DFT results

KCuZrSe3 (space group Cmcm) was studied in ensemble Monte Carlo (on r²SCAN's valleys corrected by HSE06) (remark: with imaginary phonons left out, with couplings borrowed from higher states), where its electron mobility parallel to the electric field (Monte Carlo) equals 42 cm² V⁻¹ s⁻¹, its average electron energy at 100 kV/cm equals 0.051 eV, its average electron velocity over the first 50 nm at 100 kV/cm equals 0.40 10⁷ cm/s and its electron drift velocity at 100 kV/cm equals 0.41 10⁷ cm/s.

Within ensemble Monte Carlo (on r²SCAN's valleys corrected by HSE06, with an input set by hand), magnesium thiogallate (space group R-3m) (bands: hse06, direction: fastest, kelvin: 300, field: 100, length: 50, height: 0.25) (remark: with an input chosen by hand) is found to have an electron mobility parallel to the electric field (Monte Carlo) of 360 cm² V⁻¹ s⁻¹.

Within ensemble Monte Carlo (on r²SCAN's valleys corrected by HSE06), monoclinic zinc metasilicate pyroxene is found to have an electron mobility parallel to the electric field (Monte Carlo) of 86 cm² V⁻¹ s⁻¹, an average electron energy at 300 kV/cm of 0.083 eV, an average electron velocity over the first 50 nm at 300 kV/cm of 1.331 10⁷ cm/s and an electron drift velocity at 300 kV/cm of 1.37 10⁷ cm/s.

Ruddlesden-Popper strontium orthotitanate (space group I4/mmm) was studied in ensemble Monte Carlo (on r²SCAN's valleys corrected by HSE06), where its electron mobility parallel to the electric field (Monte Carlo) equals 85 cm² V⁻¹ s⁻¹, its average electron energy at 300 kV/cm equals 0.057 eV, its average electron velocity over the first 50 nm at 300 kV/cm equals 1.133 10⁷ cm/s and its electron drift velocity at 300 kV/cm equals 1.16 10⁷ cm/s.

Within ensemble Monte Carlo (on r²SCAN's valleys corrected by HSE06, with an input set by hand), scheelite SrWO4 (space group I41/a) (bands: hse06, direction: fastest, kelvin: 300, field: 300, length: 50, deformation: 0.5) (remark: with an input chosen by hand) is found to have an electron mobility parallel to the electric field (Monte Carlo) of 4 cm² V⁻¹ s⁻¹.

Cs2SiS3 (space group C2/m) was studied in ensemble Monte Carlo (on r²SCAN's valleys corrected by HSE06), where its electron mobility parallel to the electric field (Monte Carlo) equals 12 cm² V⁻¹ s⁻¹, its average electron energy at 100 kV/cm equals 0.045 eV, its average electron velocity over the first 50 nm at 100 kV/cm equals 0.111 10⁷ cm/s and its electron drift velocity at 100 kV/cm equals 0.11 10⁷ cm/s.

RbSnS3 (space group P-1) was studied in ensemble Monte Carlo (on r²SCAN's valleys corrected by HSE06), where its electron mobility parallel to the electric field (Monte Carlo) equals 39 cm² V⁻¹ s⁻¹, its average electron energy at 100 kV/cm equals 0.053 eV, its average electron velocity over the first 50 nm at 100 kV/cm equals 0.34 10⁷ cm/s and its electron drift velocity at 100 kV/cm equals 0.35 10⁷ cm/s.

Within ensemble Monte Carlo (on r²SCAN's valleys corrected by HSE06), rubidium ditungstate (space group P21/c) (remark: with imaginary phonons left out) is found to have an electron mobility parallel to the electric field (Monte Carlo) of 9 cm² V⁻¹ s⁻¹, an average electron energy at 300 kV/cm of 0.043 eV, an average electron velocity over the first 50 nm at 300 kV/cm of 0.233 10⁷ cm/s and an electron drift velocity at 300 kV/cm of 0.23 10⁷ cm/s.

AlSbO3 (space group R-3) was studied in ensemble Monte Carlo (on r²SCAN's valleys corrected by HSE06) (remark: with couplings borrowed from higher states), where its electron mobility parallel to the electric field (Monte Carlo) equals 32 cm² V⁻¹ s⁻¹, its average electron energy at 100 kV/cm equals 0.043 eV, its average electron velocity over the first 50 nm at 100 kV/cm equals 0.26 10⁷ cm/s and its electron drift velocity at 100 kV/cm equals 0.27 10⁷ cm/s.